Simulation summary

Within HSE06 hybrid DFT, ordered Rb1.5K0.5S (P4_2/mcm) is found to have a theoretical minimum vertical gap between the valence and conduction bands of 2.99 eV.